Calculated properties

r2SCAN run on Hf3Zr3N6SO2 in Cm finished: mass per unit volume = 8.349 g/cm^3, mean nearest-neighbour distance = 2.158 Å, unit-cell parameter a = 13.93 Å, b lattice parameter = 3.306 Å, c-axis length = 8.362 Å, conventional-cell β = 98.72 degrees
PBEsol run on Al5InAs5P in Cm finished: formation energy per atom = -0.41 eV per atom
PBE run on Ti3Sn in Pm-3m, (111) slab, 9.6 Å thick layer finished: mean nearest-neighbour distance = 2.812 Å, film thickness t from the outermost nuclear positions = 7.795 Å, minimum interatomic distance = 2.776 Å
HSE06@PBE run on zinc-blende AlSb, (110) slab, 13.2 Å thick layer finished: computed energy gap = 1.29 eV; vs measured: bulk AlSb (F-43m): band gap = 1.6 eV (300 K)
PBEsol run on NaNbSe2 in P63/mmc, (11-20) slab, 5.3 Å thick layer finished: specific surface energy = 0.94 J/m2
LDA run on HfSiO4 in I41/amd, (110) surface, 9.4 Å film finished: computed energy gap = 4.19 eV; vs measured: bulk HfSiO4 (amorphous): band gap = 6.0 eV
PBE run on CoPtRhCuAl8 in Cmmm finished: mass per unit volume = 5.306 g/cm^3, mean nearest-neighbour distance = 2.498 Å, unit-cell parameter a = 5.558 Å, b lattice parameter = 8.462 Å, c-axis length = 8.467 Å, mean separation ⟨d⟩ between rhodium and its 10 closest neighbors = 2.573 Å
PBEsol run on TiPdSi2 in Pmn21 finished: unit-cell parameter a = 3.910 Å, b lattice parameter = 5.724 Å, c-axis length = 5.043 Å
PBE run on W3Ge2Si4 in C2/m, (010) slab, 4.6 Å thick layer finished: E_vac − E_F = 4.59 eV
PBEsol run on Zr3Tl in Pm-3n, Ga substituting for Tl, 1 in 8 finished: substitutional energy = -0.57 eV
PET-MAD-S 1.6+D3(BJ) (machine-learned potential) run on Sb4Se3Te3 in C2/m finished: formation energy per atom = -0.20 eV per atom
optB86b-vdW run on VO2, (100)-oriented film, thickness of about 9 Å, with substitution of the outermost O by Se finished: total magnetic moment per atom = 0.35 μ_B/atom